amorphous Si3N4 with 4.3 NH2 and 4.3 NH per 100 Å² of surface, reaction N-H* + Ru(tmm)(CO)3 → N-Ru(CO)3(tmm·H)* (Ru(tmm)(CO)3 = tricarbonyl(trimethylenemethane)ruthenium) at a full inhibitor layer of hexafluoroacetylacetone (enol) (bound by Hhfac + NH2* → C5HO2F6* + NH3; 1.7 per nm²), less one molecule per cell,, 1.16 nm² cell
functional: ωB97M-V//r2SCAN+rVV10
remark: not checked against measurements; its edge-sharing tetrahedra may be unusually reactive; one patch of a glass that a learned potential made; the slab has a lower form
transition-state energy (relative to the separated reactants): 0.59 eV
activation barrier (from the adsorbed state): 1.42 eV
shift of the transition-state energy by the inhibitor (inhibited less uninhibited surface, each at its best site): 0.04 eV
reaction energy (from the separated reactants to the adsorbed products): -0.45 eV

amorphous Al2O3 surface bearing 7.2 OH groups per nm², reaction O-H* + HfCl4 → O-HfCl3* + HCl at a full inhibitor layer of (dimethylamino)trimethylsilane (bound by SiMe3(NMe2) + H* → SiC3H9* + C2H7N; 2.7 per nm²), less one molecule per cell,, 1.11 nm² cell
functional: HSE06-D3(BJ)//r2SCAN+rVV10
remark: not checked against measurements; one patch of a glass that a learned potential made; the slab has a lower form
transition-state energy (relative to the separated reactants): -1.03 eV
activation barrier (from the adsorbed state): 0.98 eV
shift of the transition-state energy by the inhibitor (inhibited less uninhibited surface, each at its best site): 0.85 eV
reaction energy (from the separated reactants to the adsorbed products): -1.06 eV
reaction energy (from the separated reactants to the separated products): -1.10 eV

clean Ru(0001) surface, reaction Ru(dmbd)(CO)3 → Ru(dmbd)(CO)2* + CO* (Ru(dmbd)(CO)3 = tricarbonyl(2,3-dimethylbutadiene)ruthenium) at a full inhibitor layer of acetylacetone (enol) (bound by Hacac → C5H7O2* + ½ H2; 2.5 per nm²), 1.57 nm² cell
functional: r2SCAN+rVV10
remark: not checked against measurements; the inhibitors move aside, over an unknown barrier; the top may be a constrained point on the way into the layer
transition-state energy (relative to the separated reactants): 1.05 eV

clean W(110) surface, reaction [C5H7O2]* + Zr(NMe2)4 → NMe2* + [C5H7O2]Zr(NMe2)3* (Zr(NMe2)4 = tetrakis(dimethylamido)zirconium) at a full inhibitor layer of acetylacetone (enol) (bound by Hacac → C5H7O2* + ½ H2; 2.7 per nm²), 1.48 nm² cell
functional: optB88-vdW//r2SCAN+rVV10
remark: not checked against measurements; a higher saddle may lie on the way
transition-state energy (relative to the separated reactants): 2.06 eV
activation barrier (from the adsorbed state): 3.00 eV

bare Pt(111), reaction Ru(tmm)(CO)3 → Ru(tmm)(CO)2* + CO* (Ru(tmm)(CO)3 = tricarbonyl(trimethylenemethane)ruthenium) at a full inhibitor layer of butanethiol (bound by BuSH → C4H9S* + ½ H2; 5.4 per nm²), less one molecule per cell,, 1.67 nm² cell
functional: r2SCAN+rVV10
remark: not checked against measurements; a higher saddle may lie on the way; from a constrained structure, not a true saddle
transition-state energy (relative to the separated reactants): 0.03 eV
activation barrier (from the adsorbed state): 0.59 eV
shift of the transition-state energy by the inhibitor (inhibited less uninhibited surface, each at its best site): 3.72 eV

organosilica glass (SiCOH) with Si:CH3 = 3:1 (model composition Si30C10O55H30), reaction Si-O + HCl → Si-Cl + H-O of one molecule with one Si-O bond, at one 1.62 Å bond picked as typical, with the attacked Si bonded to 4 O, and the leaving O to 2 Si at an angle of 137° to the bond
functional: rev-vdW-DF2 on r2SCAN+rVV10 geometries
remark: barely checked against measurements; the glass is a bond-switching model; probably about 0.2 eV too low, to judge by coupled cluster on molecules; the highest of 2 saddles; a higher saddle may lie on the way
transition-state energy (relative to the free gas and the empty glass): 1.33 eV
activation barrier (from the molecule's lowest state beside the bond): 1.43 eV

bare TiN(100), reaction [C4H9S]* + ZrCl4 → Cl* + [C4H9S]ZrCl3* at a full inhibitor layer of butanethiol (bound by BuSH → C4H9S* + ½ H2; 5.6 per nm²), less one molecule per cell,, 1.78 nm² cell
functional: r2SCAN+rVV10
remark: not checked against measurements; from a constrained structure, not a true saddle; the reference layer relaxed to a lower form
transition-state energy (relative to the separated reactants): 0.66 eV

amorphous HfO2 surface bearing 6.7 OH groups per nm², reaction O-H* + Ru(tmm)(CO)3 → O-Ru(CO)3(tmm·H)* (Ru(tmm)(CO)3 = tricarbonyl(trimethylenemethane)ruthenium) at a full inhibitor layer of acetylacetone (enol) (bound by Hacac + OH* → C5H7O2* + H2O; 3.3 per nm²), less one molecule per cell,, 1.19 nm² cell
functional: ωB97M-V//r2SCAN+rVV10
remark: not checked against measurements; a higher saddle may lie on the way; an unconfirmed saddle; one patch of a glass that a learned potential made
transition-state energy (relative to the separated reactants): 1.38 eV
activation barrier (from the adsorbed state): 1.96 eV
shift of the transition-state energy by the inhibitor (inhibited less uninhibited surface, each at its best site): 0.83 eV

amorphous SiO2 surface bearing 4.1 OH groups per nm², reaction [C2H3O2]* + Ta(NMe2)5 → NMe2* + [C2H3O2]Ta(NMe2)4 (Ta(NMe2)5 = pentakis(dimethylamido)tantalum) at a full inhibitor layer of acetic acid (bound by AcOH + OH* → C2H3O2* + H2O; 3.4 per nm²), 1.45 nm² cell
functional: optB88-vdW//r2SCAN+rVV10
remark: not checked against measurements; from a constrained structure, not a true saddle; one patch of a glass that a learned potential made; the slab has a lower form
transition-state energy (relative to the separated reactants): 1.13 eV
activation barrier (from the adsorbed state): 2.17 eV

clean Cu(111) surface, reaction [C4H9S]* + Hf(NO3)4 → NO3* + [C4H9S]Hf(NO3)3 at a full inhibitor layer of butanethiol (bound by BuSH → C4H9S* + ½ H2; 6.1 per nm²), 1.48 nm² cell
functional: optB88-vdW//r2SCAN+rVV10
remark: not checked against measurements; a surface atom is drawn up, over an unknown barrier; an inhibitor lifts off the surface, over an unknown barrier; includes a rearrangement of the surface; the top may be a constrained point on the way into the layer
transition-state energy (relative to the separated reactants): 1.60 eV

wurtzite CoO(0001) with 5.7 bridging OH per nm² (a model of cobalt's native oxide), reaction HfCl4 → HfCl3* + Cl* at a full inhibitor layer of aniline (bound by aniline + OH* → C6H6N* + H2O; 3.6 per nm²), less one molecule per cell,, 1.40 nm² cell
functional: optB88-vdW//r2SCAN+rVV10
remark: not checked against measurements; this method nearly closes the oxide's gap
transition-state energy (relative to the separated reactants): -2.48 eV
activation barrier (from the adsorbed state): 0.16 eV
shift of the transition-state energy by the inhibitor (inhibited less uninhibited surface, each at its best site): 0.07 eV
reaction energy (from the separated reactants to the adsorbed products): -2.57 eV

fluorinated bixbyite In2O3(111) with 10.1 F/nm², etch step *InF4 + *O + HF(g) + HF(g) → *InF4-F + *O-H + HF(g) (HF splitting its H-F bond over InF4 and O, with a second HF as the proton's relay), 1.78 nm² cell
functional: ωB97M-V//r2SCAN+rVV10
remark: not checked against measurements; a barrierless path may exist; a higher saddle may lie on the way; the saddle covers only a later part of the step; the saddle may be that of another motion; the surface has many forms, and lower ones may exist
transition-state energy (relative to the separated reactants): -1.39 eV

amorphous Si44O66 cell representing SiOₓ at x = 1.5, reaction Si-O + HF → Si-F + H-O of one molecule with one Si-O bond, at one 1.64 Å bond picked as typical, with the attacked Si bonded to 4 O, and the leaving O to 2 Si at an angle of 124° to the bond
functional: rev-vdW-DF2 on r2SCAN+rVV10 geometries
remark: barely checked against measurements; the glass is a bond-switching model; probably about 0.2 eV too low, to judge by coupled cluster on molecules; the highest of 2 saddles
transition-state energy (relative to the free gas and the empty glass): 1.12 eV
activation barrier (from the molecule's lowest state beside the bond): 1.59 eV

amorphous Ta2O5 surface bearing 4.7 OH groups per nm², reaction O-H* + MoO2Cl2 → O-MoOCl2(OH)* at a full inhibitor layer of trimethoxy(propyl)silane (bound by Si(nPr)(OMe)3 + H* → SiC5H13O2* + CH4O; 1.6 per nm²), 1.27 nm² cell
functional: r2SCAN+rVV10
remark: not checked against measurements; one patch of a glass that a learned potential made; the slab has a lower form
transition-state energy (relative to the separated reactants): 0.26 eV
activation barrier (from the adsorbed state): 1.24 eV
shift of the transition-state energy by the inhibitor (inhibited less uninhibited surface, each at its best site): 1.90 eV
reaction energy (from the separated reactants to the adsorbed products): -1.01 eV

clean C54-TiSi2(001), reaction Ru(tmm)(CO)3 → Ru(tmm)(CO)2* + CO* (Ru(tmm)(CO)3 = tricarbonyl(trimethylenemethane)ruthenium) at a full inhibitor layer of butanethiol (bound by BuSH → C4H9S* + H*; 5.1 per nm²), less one molecule per cell,, 1.57 nm² cell
functional: optB88-vdW//r2SCAN+rVV10
remark: not checked against measurements; from a constrained structure, not a true saddle; the slab has a lower form
transition-state energy (relative to the separated reactants): 0.70 eV
activation barrier (from the adsorbed state): 1.31 eV
shift of the transition-state energy by the inhibitor (inhibited less uninhibited surface, each at its best site): 2.89 eV

clean Mo(110) surface, reaction [C4H10O3P]* + Mo(PhEt)2 → [C4H10O3P]Mo(PhEt)* + PhEt (Mo(PhEt)2 = bis(ethylbenzene)molybdenum) at a full inhibitor layer of butylphosphonic acid (bound by BuPO3H2 → PC4H10O3* + ½ H2; 5.9 per nm²), 1.54 nm² cell
functional: r2SCAN+rVV10
remark: not checked against measurements; a structure isn't fully relaxed; from a constrained structure, not a true saddle
transition-state energy (relative to the separated reactants): 7.22 eV
activation barrier (from the adsorbed state): 7.73 eV

hydroxylated monoclinic ZrO2(-111) with 4.5 bridging OH nm⁻², reaction Ru(tmm)(CO)3 → Ru(tmm)(CO)2* + CO (Ru(tmm)(CO)3 = tricarbonyl(trimethylenemethane)ruthenium) at a full inhibitor layer of butanethiol (bound by BuSH + OH* → C4H9S* + H2O; 3.0 per nm²), less one molecule per cell,, 1.33 nm² cell
functional: ωB97M-V//r2SCAN+rVV10
remark: not checked against measurements; from a constrained structure, not a true saddle; the constraint may raise the top
transition-state energy (relative to the separated reactants): 0.73 eV
activation barrier (from the adsorbed state): 1.79 eV
shift of the transition-state energy by the inhibitor (inhibited less uninhibited surface, each at its best site): 0.05 eV

amorphous InGaZnO4 surface bearing 6.9 OH groups per nm², reaction [C6H6N]* + MoO2Cl2 → Cl* + [C6H6N]MoO2Cl at a full inhibitor layer of aniline (bound by aniline + OH* → C6H6N* + H2O; 4.3 per nm²), less one molecule per cell,, 1.16 nm² cell
functional: r2SCAN+rVV10
remark: not checked against measurements; an unconfirmed saddle; one patch of a glass that a learned potential made; the slab has a lower form
transition-state energy (relative to the separated reactants): -0.40 eV
activation barrier (from the adsorbed state): 0.71 eV

bare WC(0001), ending in W, reaction SiMe3(NMe2) → SiMe3* + NMe2* (SiMe3(NMe2) = (dimethylamino)trimethylsilane), 0.88 nm² cell
functional: r2SCAN+rVV10
remark: this method missed its lab check on barriers; a higher saddle may lie on the way; an unconfirmed saddle
transition-state energy (relative to the separated reactants): -0.72 eV

BPSG (Si28B6P4O75 model, Si:B:P = 14:3:2), reaction P-O + H2O → P-OH + H-O of one molecule with one P-O bond, at one 1.57 Å bond picked for a low transition state, with the attacked P bonded to 4 O, and the leaving O to 1 P and 1 Si at an angle of 128° to the bond
functional: r2SCAN+rVV10
remark: barely checked against measurements; the glass is a bond-switching model; probably about 0.2 eV too low, to judge by coupled cluster on molecules; the highest of 2 saddles; the H passes by way of another atom; a higher saddle may lie on the way
transition-state energy (relative to the free gas and the empty glass): 0.77 eV
activation barrier (from the molecule's lowest state beside the bond): 1.32 eV

hydrogen-free silicon oxycarbide glass with 9 atomic percent carbon (simulated as Si42C10O64), reaction Si-C + HF → Si-F + H-C of one molecule with one Si-C bond, lowest found in a search over such bonds
functional: PBE0-D3(BJ) on r2SCAN+rVV10 geometries
remark: barely checked against measurements; the glass is a bond-switching model; probably about 0.2 eV too low, to judge by coupled cluster on molecules
transition-state energy (relative to the free gas and the empty glass): 0.90 eV